DD-r2SCAN run on beta-trisilicon tetranitride, C at the Si position complexed with B at the Si position, net spin 2 μB at charge +1 and 1 μB at charge 0, in a metastable form at charge +1 finished: ε(+1/0) − Ev = 0.90 eV, Ec − ε(+1/0) = 6.05 eV
HSE06 run on 2H-aluminium nitride, N monovacancy complexed with Sc at the Al position, in its lowest form at each charge (remark: not checked against measurements) finished: ε(+1/0) − Ev = 3.63 eV, pressure coefficient of the (+1/0) charge transition level with respect to the valence band edge = 1 meV/GPa, pressure coefficient of the energy separation from the (+1/0) level up to the CBM = 43 meV/GPa
rev-vdW-DF2 run on Ti replacing one W atom in an isolated Janus WSSe monolayer of 2H type (remark: depends on the cell's size; such values missed their lab check) finished: ε(+1/0) − Ev = -0.21 eV, Ec − ε(+1/0) = 1.95 eV, ε(+1/0) vs. vacuum = -5.85 eV
r2SCAN run on monoclinic hafnium dioxide in P21/c, interstitial Cu atom complexed with Sr at the Hf position, in its lowest form at each charge (remark: not checked against measurements) finished: ε(+1/0) − Ev = 0.80 eV, pressure coefficient of the (+1/0) charge transition level with respect to the valence band edge = 1 meV/GPa, pressure coefficient of the energy separation from the (+1/0) level up to the CBM = 5 meV/GPa
HSE06 run on rhombohedral BaTiO3 in R3m, interstitial P (remark: a lower state may be missing; an unsure finite-size correction; the host's gap is unsure; this method missed its lab check) finished: ε(+5/+3) − Ev = 1.88 eV, Ec − ε(+5/+3) = 2.28 eV
r2SCAN run on alpha-Al2O3 in R-3c, C on Al's site, net spin 0 μB at charge +1 and 1 μB at charge 0 (remark: this method missed its lab check) finished: ε(+1/0) − Ev = 3.79 eV, Ec − ε(+1/0) = 3.36 eV
r2SCAN run on hexagonal La2O3 in P-3m1, Y on La's site next to interstitial O, in its lowest form at each charge (remark: not checked against measurements) finished: ε(+2/0) − Ev = 0.25 eV, pressure coefficient of the (+2/0) charge transition level with respect to the valence band edge = -28 meV/GPa, pressure coefficient of the energy separation from the (+2/0) level up to the CBM = 30 meV/GPa
HSE06 run on zircon-type hafnium(IV) silicate, Ti at the Hf position complexed with P at the Si position, in its lowest form at each charge (remark: not checked against measurements) finished: ε(+1/0) − Ev = 3.36 eV, pressure coefficient of the (+1/0) charge transition level with respect to the valence band edge = 32 meV/GPa, pressure coefficient of the energy separation from the (+1/0) level up to the CBM = -7 meV/GPa